CCSD(T)//ωB97X-D3(BJ) gives gaseous GaF3(OMe2) (name: (dimethyl ether)trifluorogallium) (remark: not checked against measurements) an IP_vert of 12.51 eV, an adiabatic IP (cation fragments into a weakly bound complex) of 10.92 eV, an electron affinity (adiabatic, anion in loosely held pieces) of 0.72 eV and a vertical electron detachment energy of the weakly bound anionic fragment complex of 3.50 eV.

CCSD(T)//ωB97X-D3(BJ) gives gaseous TiCl4(AsH3) (name: (arsine)tetrachlorotitanium) (remark: not checked against measurements) an IP_vert of 10.09 eV and an ionization energy (adiabatic) of 9.33 eV.

ωB97M-V//ωB97X-D3(BJ) gives gaseous SbCl2(OtBu) (name: (tert-butoxo)dichloroantimony) (remark: not checked against measurements) an IP_vert of 10.15 eV, an adiabatic electron affinity EA_ad of 1.56 eV and an anion VDE of 3.25 eV.

ωB97M-V//ωB97X-D3(BJ) gives gaseous V(SiMe3)Cl3 (name: trichloro(trimethylsilyl)vanadium) (remark: not checked against measurements) an IP_vert of 8.33 eV, an adiabatic ionisation potential (AIP) for forming the rearranged cation of 6.50 eV, a vertical electron affinity of 2.58 eV, an adiabatic electron affinity EA_ad of 3.23 eV and an anion VDE of 3.74 eV.

ωB97M-V//ωB97X-D3(BJ) predicts that gaseous BPhCl2 (name: dichloro(phenyl)borane) (remark: not checked against measurements) has an IP_vert of 9.50 eV, an ionization energy (adiabatic) of 9.22 eV, a vertical electron affinity of 0.45 eV, an adiabatic electron affinity EA_ad of 0.70 eV and an anion VDE of 0.83 eV.

PBE0-D3(BJ)//ωB97X-D3(BJ) gives gaseous Pt(CO)3(NMe3) (name: tricarbonyl(trimethylamine)platinum) (remark: not checked against measurements) an IP_vert of 7.86 eV, an ionization energy (adiabatic) of 7.28 eV, an electron affinity (adiabatic, anion in loosely held pieces) of 1.23 eV and a vertical electron detachment energy of the weakly bound anionic fragment complex of 1.61 eV.

CCSD(T)//ωB97X-D3(BJ) predicts that gaseous BMe2(CH2SiMe3) (name: dimethyl(trimethylsilylmethyl)borane) has an IP_vert of 9.99 eV and an ionization energy (adiabatic) of 9.10 eV.

CCSD(T)//ωB97X-D3(BJ) gives gaseous SnH(OMe)3 (name: hydridotrimethoxotin) (remark: not checked against measurements) an IP_vert of 10.16 eV, an ionization energy (adiabatic) of 9.35 eV, an adiabatic electron affinity EA_ad of 0.62 eV and an anion VDE of 2.27 eV.

PBE0-D3(BJ)//ωB97X-D3(BJ) predicts that gaseous FeCpEt(CO)2 (name: dicarbonyl(cyclopentadienyl)(ethyl)iron) (remark: not checked against measurements) has an IP_vert of 7.46 eV, an ionization energy (adiabatic) of 7.17 eV and an anion VDE of 0.95 eV.

CCSD(T)//ωB97X-D3(BJ) predicts that gaseous TaCl4(NH2) (name: amidotetrachlorotantalum) (remark: not checked against measurements) has an IP_vert of 10.73 eV, an ionization energy (adiabatic) of 9.53 eV, a vertical electron affinity of 1.92 eV, an adiabatic electron affinity EA_ad of 2.20 eV and an anion VDE of 2.44 eV.

B2GP-PLYP-D3(BJ)//ωB97X-D3(BJ) gives gaseous V(NtBu)H3 (name: (tert-butylimido)trihydridovanadium) (remark: not checked against measurements; the double hybrid and the other functionals disagree) an IP_vert of 10.65 eV.

ωB97M-V//ωB97X-D3(BJ) predicts that gaseous Sb(NCO)3 (name: tris(isocyanato)antimony) (remark: not checked against measurements) has an IP_vert of 10.67 eV, an ionization energy (adiabatic) of 10.05 eV, a vertical electron affinity of 0.42 eV, an adiabatic electron affinity EA_ad of 1.89 eV and an anion VDE of 3.84 eV.

PBE0-D3(BJ)//ωB97X-D3(BJ) gives gaseous Cr(CO)4(N2) (name: tetracarbonyl(dinitrogen)chromium) an IP_vert of 8.00 eV.

CCSD(T)//ωB97X-D3(BJ) gives gaseous SnMe3(OMe) (name: methoxotrimethyltin) (remark: not checked against measurements) an IP_vert of 9.29 eV and an ionization energy (adiabatic) of 8.75 eV.

r2SCAN-D4//ωB97X-D3(BJ) predicts that gaseous TiCl3(dmp) (name: trichloro(3-dimethylaminopropyl)titanium) (remark: not checked against measurements) has an IP_vert of 8.93 eV, a vertical electron affinity of 1.15 eV, an adiabatic electron affinity EA_ad of 1.65 eV and an anion VDE of 1.93 eV.

PBE0-D3(BJ)//ωB97X-D3(BJ) gives gaseous Zr(NMe2)3(OSiH3) (name: tris(dimethylamido)(siloxo)zirconium) (remark: not checked against measurements) an IP_vert of 7.54 eV and an ionization energy (adiabatic) of 6.87 eV.